r²SCAN+rVV10 run on CoAl3O6 (#146) finished: formation energy per atom = -2.85 eV per atom
optB88-vdW run on Sr2Sn (Pnma) finished: crystallographic density Dx = 4.35 g/cc, energy relative to the most stable decomposition products = -61 meV/atom [measured: density = 4.29 g/cm³ (NiSiTi type, X-ray diffraction)]